First-principles data

the MgZn<sub>2</sub>Te<sub>3</sub> (010) surface [Cc, #9] (13.2 Å thick layer) was studied in HSE12s, where its calculated minimum vertical band gap equals 2.832 eV.

Within r²SCAN, NiAl<sub>2</sub>O<sub>4</sub> [I4<sub>1</sub>/amd, #141] is found to have a spin polarization P close to the Fermi level of -100 % and a largest atomic spin magnetic moment of 1.642 μ_B.

BaIr<sub>2</sub> [P4<sub>3</sub>32, #212] was studied in AM05, where its D(E) averaged from about 0.4 eV below to about 0.4 eV above E<sub>F</sub> equals 0.620 states/eV per atom.

Zn substituting for Ga (site 2 of 3) in Ca2PtPd3Ga4 [C222] (1 in 12) was studied in PBEsol, where its lattice constant a equals 5.759 Å, its b equals 5.750 Å, its c equals 11.00 Å, its average distance from the impurity site to the 4 nearest atoms equals 2.571 Å and its volume change per atom equals -0.181 %.

Within PBEsol, the NbNiAs (001) surface [Pnma, #62] (10.8 Å thick layer) is found to have a WF of 4.07 eV.

SrCaAuZn [Amm2, #38] was studied in PET-OMAD-S (machine-learned potential), where its volume equals 27.1 A^3/atom.

An isolated sheet of Bi<sub>2</sub>SSe<sub>2</sub> [R3m, #160] (2 ML) was studied in r²SCAN+D3(BJ), where its electron effective mass equals 0.14 m_0.

An isolated sheet of CoCl<sub>3</sub> [R-3, #148] (3 ML) was studied in r²SCAN+rVV10 (remark: doubtful), where its electron effective mass equals 8.78 m_0.

Within HSE06, NiAuSn<sub>4</sub> [P4/mmm, #123] is found to have a volume of 22.6 A^3/atom.

Within HSE06, a (110)-oriented film of ScNi (≈9-Å-thick layer) is found to have a calculated energy band gap of 0.00 eV.

Within PBEsol, cadmium replacing indium in ScInS<sub>2</sub> [R-3m, #166] (substitution level 1/7) (remark: doubtful) is found to have a M<sub>tot</sub> per cell of 0.385 μ_B and a largest atomic spin magnetic moment of 0.085 μ_B.

Within rVV10, sulfur replacing selenium (site 2 of 4) in TaWSe<sub>2</sub>Te<sub>2</sub> [P3m1, #156] (substitution level 1/12) is found to have a D(E) averaged from about 0.4 eV below to about 0.4 eV above E<sub>F</sub> of 0.446 states/eV per atom.

Within r²SCAN, Br substituting for F in SrCuSF [P4/nmm] (1 in 8) is found to have a lattice constant a of 4.002 Å, a c of 8.798 Å, an average distance from the impurity site to the 4 nearest atoms of 2.779 Å and a volume change per atom of 5.064 %.

In<sub>2</sub>AlGa<sub>5</sub>Sb<sub>2</sub>As<sub>6</sub> [Fmm2, #42] was studied in PET-OMat-S (machine-learned potential), where its volume equals 26.8 A^3/atom.

SrAg<sub>7</sub>Zn<sub>5</sub> [C2, #5] was studied in vdW-DF, where its D(E) averaged from about 0.4 eV below to about 0.4 eV above E<sub>F</sub> equals 0.334 states/eV per atom.

ordered Sn<sub>0.25</sub>Ge<sub>0.75</sub> [Pmm2, #25] was studied in EV93, where its D(E) averaged from about 0.2 eV below to about 0.2 eV above E<sub>F</sub> equals 0.027 states/eV per atom.

Within r²SCAN, ZrTiNi<sub>2</sub>Ge<sub>2</sub> [R3m, #160] is found to have a volume of 15.8 A^3/atom.

the CaPuO<sub>4</sub> (11-20) surface [R-3m, #166] (5.8 Å thick layer) was studied in HSE06 (remark: doubtful), where its ionization potential equals 6.23 eV.

the YScN<sub>2</sub> (110) surface [I4<sub>1</sub>/amd, #141] (9.9 Å thick layer) was studied in LDA, where its E<sub>vac</sub> − E<sub>CBM</sub> equals 2.80 eV.

Within PBEsol, S substituting for Br in BaH2O7Br2 [C2/c] (1 in 4) is found to have a M<sub>tot</sub> per cell of 1 μ_B and a largest atomic spin magnetic moment of 0.151 μ_B.

Calcium replacing titanium in A15 Ti<sub>3</sub>Pt (substitution level 1/24) was studied in HSE03, where its D(E) averaged from about 0.4 eV below to about 0.4 eV above E<sub>F</sub> equals 0.944 states/eV per atom.

Within PBEsol, the La<sub>3</sub>As<sub>2</sub>S (11-20) surface [P-3m1, #164] (12.8 Å thick layer) is found to have a WF of 2.93 eV.

The (11-20) surface of Cd3HgZnS5 [R3m] (4.1 Å film) was studied in PBEsol, where its E<sub>vac</sub> − E<sub>CBM</sub> equals 3.95 eV.

Neutral antisite platinum on the germanium sublattice (site 2 of 3) in Ca<sub>2</sub>NbPt<sub>3</sub>Ge<sub>4</sub> [P-4m2, #115] (30-atom supercell, referenced to the pure elements) was studied in r²SCAN+SOC (remark: doubtful: it includes the strain energy of another functional's geometry), where its ΔE<sub>f</sub> equals 0.58 eV.

Within LDA, aluminum replacing tellurium in InSiTe<sub>3</sub> [P-31m, #162] (substitution level 1/18) (remark: doubtful: it includes the strain energy of another functional's geometry) is found to have an energy of substitution of 1.50 eV.

Neutral antisite rhodium on the copper sublattice in RhCu [I4<sub>1</sub>/amd, #141] (Cu-rich limit, 32-atom supercell) was studied in rev-vdW-DF2 (remark: doubtful: it includes the strain energy of another functional's geometry), where its ΔE<sub>f</sub> equals -0.19 eV.

Manganese replacing germanium in scheelite-type ZrGeO<sub>4</sub> (substitution level 1/4) was studied in PBEsol, where its M<sub>tot</sub> per cell equals 3 μ_B and its largest atomic spin magnetic moment equals 2.398 μ_B.

Ag3ScAl2O6 [C2/m] was studied in HISS, where its median energy of optical transitions equals 7.522 eV.

Within PBEsol, the AuSn (001) surface [Pnma, #62] (5.6 Å thick layer) is found to have a WF of 4.43 eV.

A neutral vacant aluminum site (next to 6 Al and 6 Cu) in eta2-AlCu [C2/m, #12] (Al-rich limit, 30-atom supercell) was studied in PBEsol, where its ΔE<sub>f</sub> equals 1.16 eV.

Within r²SCAN, a neutral vacant lanthanum site in LaBrI<sub>2</sub> [P2<sub>1</sub>/m, #11] (32-atom supercell, referenced to the pure elements) is found to have a ΔE<sub>f</sub> of 9.73 eV.

Within PBEsol, La<sub>3</sub>IrO<sub>7</sub> [Cmcm, #63] is found to have a volume of 14.2 A^3/atom.